DFT results

We ran r2SCAN+rVV10 on a shorted Hf0.5Zr0.5O2-based FeCAP (Pca21 phase, (111) orientation) with Pt(111) electrodes (6 cation planes thick, ordered alloy, fcc Pt strained to fit the film, abrupt single-domain model, polarization counted from cubic fluorite, with La in place of all the outermost cations and 1/2 O removed for each outermost cation at its top interface, polarized toward the top interface, at the interface that the polarization points toward) (remark: not checked against measurements; an electrode reconstructed) and found that its interplanar distance from the film's interfacial cation layer to the nearest electrode plane is 2.96 Å, its buckling Δz of the first electrode plane is 0.38 Å, its Q_Bader/A of the electrode's nearer half is -2.12 e/nm², its mean Bader charge on the outermost oxygen atoms of the film is -1.17 e and its maximum height of the film's O atoms above its outermost cation plane is 1.00 Å.

When a shorted capacitor of wurtzite Al0.86Sc0.14N (0001) between Ni(111) electrodes (8 cation planes thick, ordered alloy with zigzag chains of the rarer cation, fcc Ni strained to fit the film, abrupt single-domain model, at the interface that the polarization points away from) is calculated with r2SCAN+rVV10 (remark: not checked against measurements), the interplanar distance from the film's interfacial cation layer to the nearest electrode plane is 2.42 Å, the buckling Δz of the first electrode plane is 0.32 Å, the Q_Bader/A of the electrode's nearer half is 2.72 e/nm², the mean magnetic moment in the electrode's first plane is 0.76 μB, the mean Bader charge on the outermost nitrogen atoms of the film is -2.02 e and the maximum height of the film's N atoms above its outermost cation plane is 0.80 Å.

When a shorted capacitor of polar (Pca21) Hf0.5Zr0.5O2 (001) on Ti-ended TiN(111) and under Al(111) (8 cation planes thick, ordered alloy, rock-salt TiN and fcc Al strained to fit the film, abrupt single-domain model, polarization counted from cubic fluorite, polarized away from the top interface, at the interface that the polarization points toward) is calculated with r2SCAN+rVV10 (remark: not checked against measurements; the top electrode is strained by up to 6.9%; an electrode reconstructed; the film became distorted at an interface; the film reconstructed here), the interplanar distance from the film's interfacial cation layer to the nearest electrode plane is 2.64 Å, the buckling Δz of the first electrode plane is 0.19 Å, the Q_Bader/A of the electrode's nearer half is 5.83 e/nm², the mean Bader charge on the outermost oxygen atoms of the film is -1.42 e and the maximum height of the film's O atoms above its outermost cation plane is 1.55 Å.

We ran r2SCAN+rVV10 on an MFM capacitor at V = 0 (film: Pca21 Hf0.5Zr0.5O2 (001), both electrodes: IrO2 (100) with O termination) (8 cation planes thick, ordered alloy, rutile IrO2 strained to fit the film, abrupt single-domain model, polarization counted from cubic fluorite, with 1 O added for each outermost cation at its top interface, polarized away from the top interface, at the interface that the polarization points away from) (remark: not checked against measurements; the film became distorted at an interface; the film reconstructed here) and found that its interplanar distance from the film's interfacial cation layer to the nearest electrode plane is 2.19 Å, its buckling Δz of the first electrode plane is 0.62 Å, its Q_Bader/A of the electrode's nearer half is 1.33 e/nm², its mean Bader charge on the outermost oxygen atoms of the film is -0.76 e and its maximum height of the film's O atoms above its outermost cation plane is 1.69 Å.

When a shorted capacitor of wurtzite Al0.67Sc0.33N (0001) on Pt(111) and under Nb-ended NbN(111) (8 cation planes thick, ordered alloy with zigzag chains of the rarer cation, fcc Pt and rock-salt NbN strained to fit the film, abrupt single-domain model, polarized away from the top interface, at the interface that the polarization points away from) is calculated with r2SCAN+rVV10 (remark: not checked against measurements; the top electrode is strained by up to 5.0%), the interplanar distance from the film's interfacial cation layer to the nearest electrode plane is 2.62 Å, the buckling Δz of the first electrode plane is 0.06 Å, the Q_Bader/A of the electrode's nearer half is 4.09 e/nm², the mean Bader charge on the outermost nitrogen atoms of the film is -2.08 e and the maximum height of the film's N atoms above its outermost cation plane is 0.58 Å.

When an MFM capacitor at V = 0 (film: Pca21 Hf0.5Zr0.5O2 (001), both electrodes: TiN (111) with N termination) (8 cation planes thick, ordered alloy, rock-salt TiN strained to fit the film, abrupt single-domain model, polarization counted from cubic fluorite, with 1/2 O added for each outermost cation at its top interface, polarized away from the top interface, at the interface that the polarization points away from) is calculated with r2SCAN+rVV10 (remark: not checked against measurements; an electrode reconstructed), the interplanar distance from the film's interfacial cation layer to the nearest electrode plane is 3.86 Å, the buckling Δz of the first electrode plane is 1.06 Å, the Q_Bader/A of the electrode's nearer half is 5.69 e/nm², the mean Bader charge on the outermost oxygen atoms of the film is -1.24 e and the maximum height of the film's O atoms above its outermost cation plane is 1.77 Å.

When a w-Al0.67Sc0.33N(0001) capacitor (Mo(110) electrodes, shorted, V = 0) (8 cation planes thick, ordered alloy with zigzag chains of the rarer cation, bcc Mo strained to fit the film, abrupt single-domain model, with Hf in place of all the outermost cations at its top interface, polarized away from the top interface, at the interface that the polarization points toward) is calculated with r2SCAN+rVV10 (remark: not checked against measurements), the interplanar distance from the film's interfacial cation layer to the nearest electrode plane is 2.59 Å, the buckling Δz of the first electrode plane is 0.41 Å, the Q_Bader/A of the electrode's nearer half is -3.24 e/nm², the mean Bader charge on the outermost nitrogen atoms of the film is -2.21 e and the maximum height of the film's N atoms above its outermost cation plane is -0.35 Å.

When a wurtzite Zn0.67Mg0.33O(0001) film sandwiched between Ni-terminated NiAl(001) electrodes under short-circuit conditions (8 cation planes thick, ordered alloy with zigzag chains of the rarer cation, CsCl-type NiAl strained to fit the film, abrupt single-domain model, at the interface that the polarization points toward) is calculated with r2SCAN+rVV10 (remark: not checked against measurements), the interplanar distance from the film's interfacial cation layer to the nearest electrode plane is 2.00 Å, the buckling Δz of the first electrode plane is 0.14 Å, the Q_Bader/A of the electrode's nearer half is -1.96 e/nm², the mean Bader charge on the outermost oxygen atoms of the film is -1.39 e and the maximum height of the film's O atoms above its outermost cation plane is -0.62 Å.

We ran r2SCAN+rVV10 on a short-circuited capacitor of tetragonal P4mm BaTiO3 (001) between a SrO-terminated SrRuO3(001) bottom electrode and a SrO-terminated SrMoO3(001) top electrode (17 cation planes thick, ending in TiO2, cubic perovskite SrRuO3 and cubic perovskite SrMoO3 strained to fit the film, abrupt single-domain model, polarized away from the top interface, reached by spontaneous reversal from the opposite polarity, at the interface that the polarization points away from) (remark: not checked against measurements) and found that its interplanar distance from the film's interfacial cation layer to the nearest electrode plane is 1.96 Å, its buckling Δz of the first electrode plane is 0.17 Å, its Q_Bader/A of the electrode's nearer half is 2.11 e/nm², its mean Bader charge on the outermost oxygen atoms of the film is -1.32 e and its maximum height of the film's O atoms above its outermost cation plane is 0.14 Å.

When a short-circuited RuAl(110)/Hf0.5Zr0.5O2(001)/RuAl(110) capacitor with a ferroelectric Pca2_1 film (8 cation planes thick, ordered alloy, CsCl-type RuAl strained to fit the film, abrupt single-domain model, polarization counted from cubic fluorite, with 1/2 O removed and 1/2 F added for each outermost cation at its top interface, polarized away from the top interface, at the interface that the polarization points away from) is calculated with r2SCAN+rVV10 (remark: not checked against measurements), the interplanar distance from the film's interfacial cation layer to the nearest electrode plane is 2.85 Å, the buckling Δz of the first electrode plane is 0.39 Å, the Q_Bader/A of the electrode's nearer half is 1.92 e/nm², the mean Bader charge on the outermost fluorine atoms of the film is -0.88 e, the mean Bader charge on the outermost oxygen atoms of the film is -1.35 e and the maximum height of the film's F atoms above its outermost cation plane is 1.41 Å.

When a w-Zn0.67Mg0.33O(0001) capacitor (W(110) electrodes, shorted, V = 0) (8 cation planes thick, ordered alloy with zigzag chains of the rarer cation, bcc W strained to fit the film, single domain, at the interface that the polarization points away from) is calculated with r2SCAN+rVV10 (remark: not checked against measurements; the electrode is strained by up to 5.7%; an interface reacted), the interplanar distance from the film's interfacial cation layer to the nearest electrode plane is 2.61 Å, the buckling Δz of the first electrode plane is 0.25 Å, the Q_Bader/A of the electrode's nearer half is 5.73 e/nm², the mean Bader charge on the outermost oxygen atoms of the film is -1.31 e and the maximum height of the film's O atoms above its outermost cation plane is 1.38 Å.

We ran r2SCAN+rVV10 on a wurtzite Ga0.67Sc0.33N(0001) film sandwiched between N-terminated ZrN(111) electrodes under short-circuit conditions (8-cation-layer film, minority cations ordered in zigzag chains, rocksalt ZrN electrodes strained to the film lattice, monodomain with sharp interfaces, at the contact where P points away from the electrode) (remark: not checked against measurements; an electrode reconstructed) and found that its interplanar distance from the film's interfacial cation layer to the nearest electrode plane is 3.39 Å, its buckling Δz of the first electrode plane is 0.22 Å, its Q_Bader/A of the electrode's nearer half is 3.56 e/nm², its mean Bader charge on the outermost nitrogen atoms of the film is -1.71 e and its maximum height of the film's N atoms above its outermost cation plane is 0.73 Å.